| Formula | Symmetry | Theory | Remark | ΔE<sub>mix</sub> vs. Fm-3m MnCo<sub>2</sub>Ge and Fm-3m VCo<sub>2</sub>Ge [meV/atom] |
|---|---|---|---|---|
| Mn2VCo6Ge3 | Immm | r2SCAN+rVV10 | doubtful: it includes the strain energy of another functional's geometry | -18.13 |